Computed values

harmonic transition-state theory on RPBE//rev-vdW-DF2 gives the reaction Co(tmeda)Cl2* → Co(CH3N(CH2)CH2CH2N(CH3)CH3)Cl2* + H* on Al/Co-terminated CoAl(110) (tmeda: tetramethylethylenediamine) a log10 of the backward rate constant in s⁻¹ (300 °C, per site at unit coverages) of -1.7 and a log10 of the reaction probability per collision from the gas (300 °C) of -17.0.